formula	system	method	remark	effective coordination number of Mg	average bond length of Mg [angstrom]	effective coordination number of Hf	average bond length of Hf [angstrom]	effective coordination number of Zr	average bond length of Zr [angstrom]
tetragonal (P42/nmc) Hf0.5Zr0.5O2 with Mg on 3.12% of the cation sites and compensating vacancies on 1.56% of the O sites	clamped to the polar phase's (111) plane at +1% biaxial strain, in its own lowest orientation, one quasi-random Zr16Hf15MgO63 cell	r2SCAN+rVV10	the tetragonal cell is distorted, and is tetragonal only on average	4.8	2.068	6.6	2.131	6.5	2.145